Computed values

r2SCAN gives F on O's site next to Zr on Si's site in alpha-quartz SiO2 (P3221) (charge +1) a q_Bader(O) for one atom 4.8 Å from the defect center of -1.61 e and a q_Bader(O) for one atom 6.0 Å from the defect center of -1.61 e.
r2SCAN on r2SCAN+rVV10 geometries gives an O atom (bonded to H and C) of intact adsorbed acetic acid on clean α-Al2O3(0001) surface (surface coverage 0.73 nm⁻²) (remark: at best metastable, as a reacted form is lower) a net Bader charge of the oxygen atom in the ground state of -1.19 e.